Simulation summary

HP-Bi2O3(10-10) surface by r²SCAN+rVV10 => surface formation energy 0.6 J/m²
Ni2TiO4(100) surface (Fd-3m, cubic) by r²SCAN+U => surface formation energy 1.6 J/m²
Sc4IrAl3(001) surface (Pmmm, orthorhombic) by r²SCAN => surface formation energy 1.5 J/m²
MgFeGaO4(121) surface (Imma, orthorhombic) by r²SCAN+U (remark: may be polar) => surface formation energy 1.6 J/m²
YFe2Si2 (I4/mmm), (103) surface by r²SCAN => surface formation energy 1.6 J/m²
Hf5Co (Cmcm), (111) surface, no spin by r²SCAN (remark: perhaps lowered by a distortion) => surface formation energy 2.0 J/m²
Sc2Ni3Ga5 (Cmc21), (021) surface, no spin by r²SCAN => surface formation energy 1.5 J/m²
Zr2TlC MAX phase(10-11) surface by r²SCAN => surface formation energy 1.8 J/m²
Ti2Ge (I4/mcm), (111) surface by r²SCAN => surface formation energy 2.1 J/m²
NiAs-type TiSb (P63/mmc), (10-12) surface by r²SCAN => surface formation energy 1.1 J/m²
ordered Ge0.125Si0.875(010) surface (P1, triclinic) by r²SCAN (remark: may be polar) => surface formation energy 1.6 J/m²
Mn4Co5Ga(101) surface (P4/mmm, tetragonal) by r²SCAN => surface formation energy 2.2 J/m²